{"compound": "CaBi2SnO6", "space_group": "R-3", "system": "+1.5% biaxial strain in the (0001) plane, other dimensions held", "method": "DFT-PBE", "remark": "doubtful", "hole mass (harmonic mean over directions) [m_e]": 3.367}
{"compound": "Ge2SnTiO6", "space_group": "R3m, No. 160", "method": "DFT-PBEsol", "mean electron effective mass [m_e]": 1.25}
{"compound": "Nb4S3Se5", "space_group": "P3m1, No. 156", "system": "ε_biax = -3% in the (0001) plane", "method": "PBE+D3(BJ)", "volume [Å³/atom]": 18.7}
{"compound": "TaNbO5", "space_group": "P2/m, No. 10", "system": "at 20 GPa", "method": "HSE06@PBE", "calculated smallest direct gap [eV]": 4.875}
{"compound": "HfGe2SiO8", "space_group": "Pm", "method": "MACE-MPA-0 (machine-learned potential)", "remark": "without LO-TO splitting", "highest zone-center phonon frequency [cm-1]": 831}
{"compound": "Li4Nb3Mn3Te2O16", "space_group": "Cm, No. 8", "system": "uniaxially strained by -2.4% along [010]", "method": "PET-OMat-S (machine-learned potential)", "remark": "not the ground state", "volume [Å³/atom]": 12.7}
{"compound": "AuGaSeTe", "space_group": "P4/mmm", "method": "DFT-PBEsol", "formation energy [eV/atom]": -0.10}
{"compound": "CdZnSeS", "space_group": "Pmm2, No. 25", "system": "ε_biax = -2% in the (001) plane", "method": "DFT-r2SCAN", "energy relative to the unstrained cell [meV/atom]": 3.937, "mean in-plane stress, positive in tension [GPa]": -1.348}